Calculated properties

[r²SCAN ΔSCF on r²SCAN+rVV10 geometries] α-cristobalite SiO2(101) surface with 4.9 single silanol groups per nm², O atom (in C4H12NO3Si; bonded to O and Si; accepting an H bond from O) of the adsorbed product of the step O-SiH2(NEt2)* + O3 → O-SiH(NEt2)(OOOH)* (earlier: SiH2(NEt2)2 binds at O-H and loses NEt2 as HNEt2), surface coverage 0.61 nm⁻² (remark: not checked against measurements; the product may have lower forms): initial-state contribution to the O 1s core-level shift relative to O bonded to O in gas-phase O3 = -1.01 eV
[HSE06-D3(BJ)//r²SCAN+rVV10 with a ωB97M-V cluster correction] β-phase Si3N4(0001) with surface group densities of 6.0 nm⁻² (NH2) and 6.0 nm⁻² (NH), reaction N-SiH2(NEt2)* + NH2 → N-SiH(NH2)(NEt2)* + H (ligand's substitution by a radical; following N-H* + SiH2(NEt2)2 → N-SiH2(NEt2)* + HNEt2; the grafted Si is bonded to one NH of the surface), lateral cell area of 1.50 nm² (remark: not checked against measurements; a barrierless path may exist; a higher saddle may lie on the way; a lower path may exist; an electron probably moves on adsorption; the surface has already gained unpaired spins): ΔE‡ (from the adsorbed state) = 0.59 eV
[r²SCAN with HSE06 band edges + a hydrogenic model with r²SCAN's band mass] tetragonal PTO (P4mm, No. 99), point defect Li_i, under the most favourable growth conditions for the dopant, Δμ_Li = -2.26 eV relative to the elemental phase (remark: a lower state may be missing; not checked against measurements): formation energy E_f of the defect with charge 0 for a Fermi level at the top of the valence band = 2.58 eV
[RPBE//rev-vdW-DF2] reaction Co(EtCp)2* → Co(EtCp)* + (EtCp)* on Si-terminated CoSi2(111) precovered with 5.4 Cl per nm², lateral cell area: 1.49 nm² (remark: includes a transfer of charge that depends on the cell, and is probably overstated; the saddle has no imaginary mode on a rigid slab; DFT didn't follow the whole path; the saddle is mainly another motion than the bond's breaking): activation barrier relative to the adsorbed reactant = 3.66 eV
[ωB97M-V/SMD//B3LYP-D4] aqueous reaction in which HF breaks the Sn-O bond of the Sn(CH3)(OH)2-OSn(OH)2CH3 cluster (a model for a tin-oxo metal oxide resist), 3 extra explicit H2O, [etchant] = 1 M, incoming ligand coordinates to the metal first (remark: this method missed its lab check; the change with temperature is unreliable; the metal has fewer neighbors than in many solids, so may react far more easily than its film; the metal may hold too few waters; ωB97M-V's barriers on metals are below measured ones; forms with a further bridge, which can be much lower, were left out): ΔG‡(80 °C, largest rise from reactants or any earlier minimum) = 26.0 kJ/mol, log10 of the reaction rate per bond in 1/s from the Eyring equation at 80 °C with 1 M etchant = 9.0
[RPBE//rev-vdW-DF2] reaction IrCp(CO)2* + O* → IrCp(CO)* + CO2* on Ir(111) precovered with 5.0 O per nm², lateral cell area: 1.61 nm² (remark: the clean surface's cell may differ in width; the clean surface's value is doubtful; it binds differently on the clean surface): transition-state energy relative to that on the clean surface, both referenced to the gas phase = 2.42 eV
[r²SCAN ΔSCF on r²SCAN+rVV10 geometries] bare, unpassivated (-111) surface of the monoclinic polymorph of HfO2, C atom (in C3H7O; bonded to 3 H and C; one of 2 alike) of the adsorbed product of the step Ti(OiPr)4 → Ti(OiPr)3* + OiPr*, surface coverage 0.76 nm⁻² (remark: its lab check passed, but had no case like this; the product may have lower forms): C 1s core ionization energy (relative to the vacuum level of the surface with no adsorbate, calibrated using one experimental peak) = 289.56 eV
[r2SCAN] orthorhombic Pmc2₁ MgZnO2 with In at 1.3×10²¹ cm⁻³ on 6.25% of Mg sites, chemically ordered alloy, periodic neutral impurities, r2SCAN lattice of the undoped host (remark: not checked against measurements): direction-averaged linear strain of the lattice at zero stress = 0.481 %, Δa/a₀ on relaxing the cell = 0.448 %, Δb/b₀ on relaxing the cell = 0.405 %, strain along the c axis if the cell were allowed to relax = 0.590 %, lattice strain Δa/a0 normalised by the number of dopant atoms per unit volume = 3.63 Å³, theoretical strain-induced band-gap shift (dopant lattice strain only) = -0.047 eV
[HSE06 ΔSCF on r²SCAN+rVV10 geometries] bare rutile SnO2(110), O atom (in C5HF6O2; bonded to C, and to Sn of the surface; one of 2 alike) of reacted hexafluoroacetylacetone (enol) (split into C5HF6O2 (on Sn) and H (on O)), coverage 0.78 per nm² (remark: its lab check passed, but had no case like this; other products may be lower): O 1s core ionization energy (relative to the vacuum level of the surface with no adsorbate, calibrated using one experimental peak) = 538.30 eV, O 1s BE shift from the substrate signal = 1.30 eV
[r²SCAN on r²SCAN+rVV10 geometries] vitreous Hf2Si2O5N2, reaction Si-O + NH3 → Si-NH2 + H-O of one molecule with one Si-O bond, reaction at one typical bond 1.6 Å long, with 2 O and 2 N around the attacked silicon and 1 Si and 2 Hf around the outgoing oxygen, whose remaining bonds lie 94° and 154° from the reacting bond (remark: not checked against measurements; a learned potential made the glass; other bonds change too; the search is unsure in glasses with a metal): reactant complex energy with respect to the isolated molecule and the empty glass = 0.45 eV
[HSE06] Si on Al's site near the interface of amorphous Al2O3 on amorphous InGaZn4O7, 0.5 Å into the amorphous Al2O3 from interface 1, at a site bonded to 5 O (remark: one site in one model; shallow levels aren't counted): charge state stable throughout the band gap of amorphous InGaZn4O7 = 1 e
[r2SCAN] Ge on W's site in amorphous Ru46W28N26, mean over sites (remark: not checked against measurements; a learned potential made the glass; some hops end in hardly any well; only 2 sites gave a value; sites were chosen for an easy hop of the host's atom): barrier to jump into a neighbouring W vacancy = 0.55 eV
[HSE06 on r²SCAN geometries] amorphous In-Zn oxide (In:Zn = 2:1), H atom (of a hydroxyl; nearest O at 0.987 and 1.71 Å; its O has Zn at 1.99 Å (which has 4 O), In at 2.15 Å (5 O), Zn at 2.32 Å (5 O)) at interstitial H (charge +1; as a hydroxyl; nearest metals Zn at 2.3 Å, Zn at 2.4 Å, In at 2.7 Å, Zn at 2.9 Å and In at 2.9 Å) (remark: such values missed their lab check, which had only other elements; a learned potential made the glass): ²H C_Q = 0.227 MHz, EFG tensor asymmetry = 0.04
[HSE06 on r²SCAN geometries] a-In–Ga–Zn–O with cation ratio In:Ga:Zn = 2:1:3, Zn atom (bonded to 4 O; 3.57 Å from the defect) at an O vacancy (charge +2; the missing O was bonded to 2 In and 2 Zn; nearest metals Zn at 2.1 Å, In at 2.3 Å, In at 2.3 Å, Zn at 2.4 Å and Zn at 3.5 Å) (remark: such values missed their lab check; a learned potential made the glass): C_Q (e²qQ/h) of ⁶⁷Zn = 11.2 MHz
[HSE06 on r²SCAN geometries] a-InGaZnO4 obtained at a quenching rate of 3 K ps⁻¹, In atom (bonded to 5 O; 2.63 Å from the defect) at interstitial H (charge -1; as a hydroxyl; nearest metals Ga at 2.3 Å, Zn at 2.4 Å, Zn at 2.5 Å, Zn at 2.6 Å and In at 2.6 Å) (remark: such values missed their lab check, which had only other elements; a learned potential made the glass; it may ionize in a larger cell; metals trap two of the electrons, and in HSE06 such forms are almost never as stable as charge +1): ¹¹⁵In C_Q = -230 MHz
[r²SCAN+rVV10] otherwise clean (110)-oriented In0.5Ga0.5As surface, reaction H* + H* → H2(g) (recombinative desorption) at two bonded surface atoms (Ga-H and As-H), lateral cell area of 1.46 nm² (remark: not checked against measurements; one random arrangement of the alloy): reaction energy ΔEr to the isolated products = 0.08 eV, reaction energy to the adsorbed products, before desorption = 0.00 eV, desorption energy of the gaseous product = 0.07 eV